Simulation summary

Mg5HgS3Te3 [P3m1] by B3LYP -> calculated VBM–CBM gap 1.58 eV